single Cu adatom at a B-type step on Cu(111) with Ti in every other edge site
functional: transition-state theory on RPBE with PBEsol's prefactor
remark: the same calculation in r2SCAN+rVV10 missed its lab check on barriers; the slab's magnetism may be an artefact; the added element's arrangement is assumed
rate constant k(25 °C) per path for hops along the step's lower edge: 870 s⁻¹
rate constant k(100 °C) per path for hops along the step's lower edge: 70000 s⁻¹
rate constant k(250 °C) per path for hops along the step's lower edge: 1e+07 s⁻¹
rate constant k(400 °C) per path for hops along the step's lower edge: 1.7e+08 s⁻¹

single Ru adatom at an A step (with a square microfacet), with Mg in every third site of its edge, of Ru(0001)
functional: transition-state theory on PBEsol
remark: the same calculation in r2SCAN+rVV10 missed its lab check on barriers; the adatom is metastable, as it's lower once it enters or rearranges the surface; the added element's arrangement is assumed
rate constant k(25 °C) per path for hops along the step's lower edge: 3.2e-18 s⁻¹
rate constant k(100 °C) per path for hops along the step's lower edge: 3.8e-12 s⁻¹
rate constant k(250 °C) per path for hops along the step's lower edge: 3.2e-05 s⁻¹
rate constant k(400 °C) per path for hops along the step's lower edge: 0.23 s⁻¹

Ru monomer at a close-packed step on Ir(100)
functional: transition-state theory on PBEsol with r²SCAN+rVV10's prefactor
remark: the same calculation in r2SCAN+rVV10 missed its lab check on barriers; functionals disagree on its spin
rate constant k(25 °C) per path for hops along the step's lower edge: 8.5e-07 s⁻¹
rate constant k(100 °C) per path for hops along the step's lower edge: 0.0053 s⁻¹
rate constant k(250 °C) per path for hops along the step's lower edge: 110 s⁻¹
rate constant k(400 °C) per path for hops along the step's lower edge: 28000 s⁻¹

one adsorbed Rh atom at an A-type step (square microfacet) of Rh(111) with an alternating Rh–Si step edge
functional: transition-state theory on RPBE with PBEsol's prefactor
remark: the same calculation in r2SCAN+rVV10 missed its lab check on barriers; the adatom is metastable, as it's lower once it enters or rearranges the surface; the added element's arrangement is assumed
rate constant k(25 °C) per path for hops along the step's lower edge: 0.051 s⁻¹
rate constant k(100 °C) per path for hops along the step's lower edge: 32 s⁻¹
rate constant k(250 °C) per path for hops along the step's lower edge: 48000 s⁻¹
rate constant k(400 °C) per path for hops along the step's lower edge: 2.8e+06 s⁻¹

Ru monomer at a close-packed step on Mo(110)
functional: transition-state theory on RPBE with r²SCAN+rVV10's prefactor
remark: the same calculation in r2SCAN+rVV10 missed its lab check on barriers
rate constant k(25 °C) per path for hops along the step's lower edge: 410 s⁻¹
rate constant k(100 °C) per path for hops along the step's lower edge: 38000 s⁻¹
rate constant k(250 °C) per path for hops along the step's lower edge: 6.6e+06 s⁻¹
rate constant k(400 °C) per path for hops along the step's lower edge: 1.2e+08 s⁻¹